First-principles data

Within scalar-relativistic r2SCAN, an isolated pair of neutral Cl and La atoms (lowest electronic state found, positive if the La end is positive) is found to have a dipole moment (2 Å apart) of 1.55 D and a dipole moment (2.2 Å apart) of 2.44 D.

gaseous Sn(CH2SiMe3)Cl3 (name: trichloro(trimethylsilylmethyl)tin) was studied in ωB97M-V without VV10//ωB97X-D3(BJ), where its dipole moment equals 4.05 D.

gaseous TiH2 (name: titanium dihydride) was studied in ωB97M-V without VV10//ωB97X-D3(BJ), where its dipole moment equals 3.30 D.

an isolated Sb⁰–Re⁰ atom pair (sign convention: + for a positive Re end, state: lowest found) was studied in scalar-relativistic r2SCAN, where its dipole moment (0.9 Å apart) equals -1.10 D, its dipole moment (1 Å apart) equals -0.60 D, its dipole moment (1.1 Å apart) equals -0.33 D, its dipole moment (1.2 Å apart) equals -0.25 D, its dipole moment (1.3 Å apart) equals -0.36 D and its dipole moment (1.4 Å apart) equals -0.69 D.

Within ωB97X-D3(BJ), gaseous Mo(N(SiH3)2)(N(CH3)2)3 is found to have a dipole moment of 2.63 D.

Within ωB97X-D3(BJ), gaseous SiH2IOCH3 is found to have a dipole moment of 1.57 D.

Within ωB97M-V without VV10//ωB97X-D3(BJ), gaseous SnMe2I2 (name: diiododimethyltin) is found to have a dipole moment of 2.95 D.

gaseous Sn(OtBu)2 was studied in PBE0-D3(BJ), where its dipole moment equals 1.91 D, its HOMO energy equals -6.96 eV, its calculated HOMO-LUMO gap equals 5.10 eV, its zero-point energy equals 657.3 kJ/mol, its standard entropy at 298 K equals 514 J/(mol K) and its harmonic wavenumber of the strongest infrared band equals 991 cm-1.

gaseous RuBr2(CO)4 (name: dibromotetracarbonylruthenium) was studied in ωB97M-V without VV10//ωB97X-D3(BJ), where its dipole moment equals 5.21 D.

gaseous MoH(NH2)Br4 was studied in ωB97X-D3(BJ), where its dipole moment equals 2.11 D.

Within PBE0-D3(BJ), gaseous Sc(allyl)3 is found to have a dipole moment of 0.28 D, a HOMO energy of -5.79 eV, a calculated HOMO-LUMO gap of 4.38 eV, a zero-point energy of 543.4 kJ/mol, a standard entropy at 298 K of 472 J/(mol K) and a harmonic wavenumber of the strongest infrared band of 1590 cm-1.

Within rev-vdW-DF2, gaseous Sn(C8H21N2Si2)2 (C8H21N2Si2 has SMILES CC(=N[Si](C)(C)C)[N-][Si](C)(C)C) (from the crystal with space group Pbcn, 4 formula units per primitive cell) is found to have a dipole moment of 1.55 D and a mean Sn-N bond length of 2.341 Å.

gaseous Hf(SiCl3)Cl3 (name: trichloro(trichlorosilyl)hafnium) was studied in ωB97M-V without VV10//ωB97X-D3(BJ), where its dipole moment equals 2.18 D.

gaseous Co(CO)(NO)(SMe2) (name: carbonyl(dimethyl sulfide)(nitrosyl)cobalt) was studied in ωB97M-V without VV10//ωB97X-D3(BJ) (remark: spin-contaminated), where its dipole moment equals 5.77 D.

Within ωB97X-D3(BJ), gaseous Mo(NHSi(OSiH3)3)F5 is found to have a dipole moment of 3.92 D.

Within rev-vdW-DF2, gaseous C8H28N8Si (SMILES CN(C)N[Si](NN(C)C)(NN(C)C)NN(C)C) (from the crystal with space group P2/c, 4 formula units per primitive cell) is found to have a dipole moment of 0.01 D and a mean Si-N bond length of 1.730 Å.

Within PBE0-D3(BJ), gaseous Ag(MeCp) is found to have a dipole moment of 3.38 D, a HOMO energy of -5.56 eV, a calculated HOMO-LUMO gap of 3.08 eV, a zero-point energy of 287.7 kJ/mol, a standard entropy at 298 K of 372 J/(mol K) and a harmonic wavenumber of the strongest infrared band of 796 cm-1.

gaseous [Al(vinyl)Cl2]2 was studied in PBE0-D3(BJ), where its dipole moment equals 0.03 D, its HOMO energy equals -8.26 eV, its calculated HOMO-LUMO gap equals 7.04 eV, its zero-point energy equals 241.6 kJ/mol, its standard entropy at 298 K equals 518 J/(mol K) and its harmonic wavenumber of the strongest infrared band equals 499 cm-1.

gaseous Sn(SMe)4 (name: tetrakis(methanethiolato)tin) was studied in ωB97M-V without VV10//ωB97X-D3(BJ), where its dipole moment equals 0.00 D.

gaseous [Ag(iPr-amd)]2 (iPr-amd: N,N'-diisopropylacetamidinato) was studied in PBE0-D3(BJ), where its dipole moment equals 0.00 D, its HOMO energy equals -5.21 eV, its calculated HOMO-LUMO gap equals 4.94 eV, its zero-point energy equals 1286.3 kJ/mol, its standard entropy at 298 K equals 773 J/(mol K) and its harmonic wavenumber of the strongest infrared band equals 1593 cm-1.

Within scalar-relativistic r2SCAN, an isolated pair of neutral Mg and Rh atoms (lowest electronic state found, positive if the Rh end is positive) is found to have a dipole moment (1.1 Å apart) of 3.10 D, a dipole moment (1.2 Å apart) of 1.88 D, a dipole moment (1.3 Å apart) of 0.40 D, a dipole moment (1.4 Å apart) of -0.30 D, a dipole moment (1.5 Å apart) of -0.51 D and a dipole moment (1.6 Å apart) of -0.46 D.

gaseous MoCl5(NH2Me) was studied in PBE0-D3(BJ), where its dipole moment equals 3.71 D, its HOMO energy equals -7.32 eV, its calculated HOMO-LUMO gap equals 2.52 eV, its zero-point energy equals 198.1 kJ/mol, its standard entropy at 298 K equals 478 J/(mol K) and its harmonic wavenumber of the strongest infrared band equals 379 cm-1.

Within ωB97M-V without VV10//ωB97X-D3(BJ), gaseous Hf(NHMe)4 (name: tetrakis(methylamido)hafnium) is found to have a dipole moment of 0.45 D.

gaseous WCl(OH)5 was studied in PBE0-D3(BJ), where its dipole moment equals 0.89 D, its HOMO energy equals -8.56 eV, its calculated HOMO-LUMO gap equals 5.46 eV, its zero-point energy equals 185.1 kJ/mol, its standard entropy at 298 K equals 425 J/(mol K) and its harmonic wavenumber of the strongest infrared band equals 658 cm-1.

gaseous CrO2(OH)2 was studied in PBE0-D3(BJ), where its dipole moment equals 1.87 D, its HOMO energy equals -9.55 eV, its calculated HOMO-LUMO gap equals 5.88 eV, its zero-point energy equals 92.1 kJ/mol, its standard entropy at 298 K equals 320 J/(mol K) and its harmonic wavenumber of the strongest infrared band equals 766 cm-1.

gaseous NO2 (name: nitrogen dioxide) was studied in ωB97M-V without VV10//ωB97X-D3(BJ), where its dipole moment equals 0.37 D.

gaseous GeH2(tBu) (name: (tert-butyl)dihydridogermanium) was studied in ωB97M-V without VV10//ωB97X-D3(BJ), where its dipole moment equals 0.99 D.

Within ωB97M-V without VV10//ωB97X-D3(BJ), gaseous RuFCl2 (name: dichlorofluororuthenium) is found to have a dipole moment of 1.13 D.

Within scalar-relativistic r2SCAN, an isolated Zn⁰–Ba⁰ atom pair (sign convention: + for a positive Ba end, state: lowest found) is found to have a dipole moment (2.2 Å apart) of 7.39 D, a dipole moment (2.4 Å apart) of 7.56 D, a dipole moment (2.6 Å apart) of 1.45 D, a dipole moment (2.8 Å apart) of 1.64 D, a dipole moment (3 Å apart) of 1.94 D and a dipole moment (3.25 Å apart) of 2.25 D.

Within PBE0-D3(BJ), gaseous WHCl4 is found to have a dipole moment of 0.98 D, a HOMO energy of -6.57 eV, a calculated HOMO-LUMO gap of 2.64 eV, a zero-point energy of 34.5 kJ/mol, a standard entropy at 298 K of 396 J/(mol K) and a harmonic wavenumber of the strongest infrared band of 378 cm-1.

Within ωB97X-D3(BJ), gaseous Nb(HCOO)Cl4 is found to have a dipole moment of 1.44 D.

gaseous ZnMe(OtBu) (name: (tert-butoxo)(methyl)zinc) was studied in ωB97M-V without VV10//ωB97X-D3(BJ), where its dipole moment equals 1.28 D.